First-principles data

monoclinic ordered Ge1.5Si1.5N4 in Pm (+1.5% biaxial strain parallel to (001)) was studied in DFT (r2SCAN), where its longest Si bond length in the first coordination shell equals 1.799 Å and its relative change in the (001) interplanar spacing equals -1.142 %.
Within HSE06@PBE, monoclinic GeSi11 in C2 is found to have a calculated VBM–CBM gap of 1.1 eV.